1. MgV2S3 (R-3c): DFT (PBEsol) shear modulus 56 GPa, Young's modulus 140 GPa
2. tetragonal Al2SiSe (No. 122): HSE06 hybrid DFT calculated least direct gap 1.97 eV